Simulation summary

Compound, Space group, System, Theory, Remark, Resistivity from phonons at 300 K (in the basal plane) [μΩ cm], Resistivity from phonons at 300 K (along c) [μΩ cm], Electron-phonon coupling constant λ, Electrons' mean free path at 300 K [nm]
Hf2Nb2Zn, I4/mmm, -, DFT-r2SCAN, -, 29.70, 85.88, 0.921, 2.440
BaCaIrGa, R3m, -, DFT-r2SCAN, -, 91.64, 96.74, 0.438, 5.600
Ni2CuAl, I4/mmm, -, DFT-r2SCAN, -, 5.796, 2.678, 0.131, 25.06
WV2C2Si, P63/mmc, on the lattice of WTi2C2Si, DFT-PBEsol, doubtful, 56.42, 106.6, 1.085, 1.460